{"compound": "NbAlN2", "space_group": "P3m1", "method": "MS-PBEl", "volume per atom [Å³ per atom]": 12.0}